GW (G0W0@PBE) run on Al2PSb (R3m), +1% biaxial strain in the (0001) plane, other dimensions held finished: computed smallest direct gap = 1.070 eV
r2SCAN meta-GGA run on HfVTi2Si4 (Pmm2, orthorhombic) finished: energy of formation = -0.44 eV/atom
GGA-PBEsol run on Ir2PtNiSi4 (Pm), -3% biaxial strain in the (001) plane finished: longest distance from Si to its first shell of neighbours = 2.702 Å, strain normal to the (001) plane = 2.878 %
SevenNet-l3i5 (machine-learned potential) run on AlIn2GaO6 (R3, rhombohedral) finished: elastic constant C44 = 68.18 GPa, Poisson's ratio (Hill average) = 0.293, longitudinal speed of sound in a polycrystal = 6.464 km/s, transverse speed of sound in a polycrystal = 3.497 km/s, elastic Debye temperature = 522.0 K